Calculated properties

| Compound | Space group | Case | Functional | Remark | Computed band gap [eV] | observed |
|---|---|---|---|---|---|---|
| PdPt3Sn4S4 (palladium platinum tin sulfide) | P-1 | - | HSE | - | 0.9 | - |
| BaHSi2B2O8F | Cm | - | HSE | - | 7.4 | - |
| KBa4Ca(BO3)3Te | I4/mcm | - | r²SCAN | - | 1.8 | - |
| Gd12Ga4O23 | Pm | - | r²SCAN | - | 2.6 | - |
| Cs23AlTh12Se36 | Cm | - | HSE | - | 1.7 | - |
| AgCdBeAlS4 | I-4 | - | HSE | - | 3.2 | - |
| LiAlAs (lithium aluminum arsenide) | P-3m1 | - | DD-r2SCANH with spin-orbit coupling | - | 0.9 | - |
| In2Hf3O9 (indium hafnium oxide) | C2 | - | HSE | - | 4.5 | - |
| Mg4SnGe11Se24 | P312 | - | HSE | - | 0.7 | - |
| Rb22Zn5As10O | P-1 | - | HSE | - | 1.2 | - |
| BaSrAlTaO6 | F-43m | - | HSEsol | - | 5.2 | - |
| HoPdSb | Pnma | - | HSE | 4f levels left out | 0.0 | - |
| CeTi7O16 (cerium titanium oxide) | Cm | - | HSE | - | 3.2 | - |
| kyanite-type Al2GeO5 | P-1 | start: r²SCAN | GW (G0W0@r2SCAN) | - | 7.4 | - |
| half-Heusler LiMgSb | F-43m | - | an optimally tuned hybrid with spin-orbit coupling | - | 1.7 | - |
| SiC | Pbca | - | HSE | - | 3.2 | SiC (α, P63mc): band gap 2.99 eV (300 K, indirect) |
| PbSiC2 | I-42d | - | HSE06 with spin-orbit coupling | - | 2.2 | - |
| Lu2Si4CN6 | P21/c | - | HSE | - | 4.6 | - |
| CdZrO3 (cadmium zirconium oxide) | Pnma | - | HSE | - | 4.2 | - |
| MgZn2In4Al3SnSbN12 | P1 | - | G0W0 with spin-orbit coupling | - | 1.9 | - |
| Ag15MoI2F12 | C2/m | - | HSE | - | 0.2 | - |
| Na2CdF4 (sodium cadmium fluoride) | Fd-3m | - | r2SCAN+rVV10 | - | 4.6 | - |
| pyrochlore Lu2Ti2O7 | Fd-3m | - | HSE | - | 4.3 | - |
| MgAl2GeO6 | R3 | - | r²SCAN | - | 5.3 | - |